Calculated properties

With DFT-r2SCAN, we obtain for LaNi2As2 (space group I4/mmm) a color coordinate difference a* − b* of 10.

With DFT-r2SCAN, we obtain for LaYNi$_4$As$_4$ (space group P4/mmm) a color coordinate difference a* − b* of 1.0.

Calculations on MgCu$_5$Cd$_4$ (space group P4/mmm) with DFT-r2SCAN yield a color coordinate difference a* − b* of 11.

Calculations on Li2BaTb2Sc2Te6 (space group R-3m) with DFT-r2SCAN yield a color coordinate difference a* − b* of 31.